Calculated properties

gas-phase dissociation C5Me5 → C10H14 (SMILES C=C1C(C)=C(C)C(C)=C1C) + H, parent molecule: pentamethylcyclopentadienyl radical
functional: r2SCAN-D4//ωB97X-D3(BJ)
remark: not checked against measurements
BDE at 0 K: 2.32 eV

gas-phase dissociative ionization e⁻ + Sb(NMe2)2 → Sb(NMe2) + NMe2⁺ + 2 e⁻
functional: r2SCAN-D4//ωB97X-D3(BJ)
remark: not checked against measurements; a ground state's spin is unsure; the ion is taken intact, though it has a lower isomer
0 K thermochemical limit for the reaction: 10.51 eV

β-Si₃N₄(0001) with 6.0 × 10¹⁴ Cl/cm² and 6.0 × 10¹⁴ NH/cm², etch step (*N)2(*NH)SiCl + HF(g) + NH3(g) → (*N)2(*NH)SiF + HCl(g) + NH3(g) (HF replacing Cl, with NH3 as the proton's relay), 1.50 nm² slab model
functional: RPBE//r2SCAN+rVV10
remark: r2SCAN+rVV10 missed its lab check on barriers; a higher saddle may lie on the way; the saddle covers only a later part of the step
activation energy from the adsorbed state: 1.16 eV
barrier height relative to the separated reactants: 0.94 eV
maximum energy increase from any state to any later state along the reaction path, counting desorption: 1.16 eV

neutral As atom interacting with a neutral Pb atom in vacuum, lowest-lying state found, measured from the free-atom dissociation limit
functional: scalar-relativistic PBE0
remark: not checked against measurements; lacks spin-orbit coupling, which matters here
interaction energy ΔE_int at 1.1 Å: 144.2 eV
interaction energy ΔE_int at 1.2 Å: 91.80 eV
interaction energy ΔE_int at 1.3 Å: 58.94 eV
interaction energy ΔE_int at 1.4 Å: 37.82 eV
interaction energy ΔE_int at 1.5 Å: 23.95 eV
interaction energy ΔE_int at 1.6 Å: 14.73 eV

reaction 3 Rh(acac)3(g) + 4 SiH3CH3(g) → Rh3Si4(s) + 9 CH3CCH(g) + 35/4 CH2CO(g) + 9/2 CO(g) + 12 H2(g) + 19/4 H2O(g), acac: acetylacetonate
functional: RPBE//rev-vdW-DF2
remark: this method missed its lab check, putting depositions too far uphill
electronic contribution to the reaction energy: 26.43 eV
thermodynamic driving force as ΔG of reaction at 200 °C, each gas at 1 bar: -0.81 eV
thermodynamic driving force as ΔG of reaction at 300 °C, each gas at 1 bar: -5.71 eV
thermodynamic driving force as ΔG of reaction at 400 °C, each gas at 1 bar: -10.61 eV

AlMe2Cl adsorbed on AlN(10-10), with one F on each top Al and one H on each top N, adsorbed as the whole molecule, 1.08 per square nanometre
functional: ωB97M-V//r2SCAN+rVV10
remark: not checked against measurements
E(adsorbate/surface) − E(surface) − ½E([AlMe2Cl]2): -0.50 eV

a-InGaO (In:Ga = 1:1), In atom (with a share of the trapped electrons; neighbours O at 2.10, 2.17, 2.31 and 2.37 Å; nearest metal In at 2.78 Å; 2.68 Å from the defect) at interstitial H (charge -1; as a hydroxyl; nearest metals Ga at 2.5 Å, In at 2.7 Å, Ga at 2.8 Å, In at 3.1 Å and Ga at 3.3 Å)
functional: HSE06 ΔSCF on r2SCAN geometries
remark: not checked against measurements; a learned potential made the glass; it may ionize in a larger cell; metals trap two of the electrons, and in HSE06 such forms are almost never as stable as charge +1; includes a lasting rearrangement of the glass; without the cell's charged background, about 0.2 eV higher per unit of positive charge
E_B(In 3d) − ⟨E_B(In 3d, defect-free film)⟩: -0.81 eV

pristine p(2×2)-reconstructed Si(100) with buckled dimers, F atom (in C4F6, which has no bond to the surface; bonded to C; F-C 1.35 Å; one of 4 alike) of reacted octafluorocyclobutane (split into C4F6 (with no bond to the surface) and 2 × F (on Si)), adsorbed at a surface density of 0.85 × 10¹⁴ per cm²
functional: r2SCAN ΔSCF on r2SCAN+rVV10 geometries
remark: its lab check passed, but had no case like this; other products may be lower
F 1s XPS binding energy referred to the vacuum level of the surface before adsorption and calibrated to a single measured peak: 693.12 eV